Calculated properties

Within HSE06, AuGaTe2 [I-42d] is found to have a computed band-gap energy of 0.27 eV. TiAl2 [P6222] (at the lattice parameters of TiSi2) was studied in PBEsol, where its computed band-gap energy equals 0.00 eV.